Simulation summary

gas-phase protolysis WHCp2F + HF → WCp2F2 + H2 | PBE0-D3(BJ)//ωB97X-D3(BJ) (remark: the same calculation in ωB97M-V missed its lab check on transition metals' reaction enthalpies) | ΔHr(T = 298 K) -21.3 kJ mol⁻¹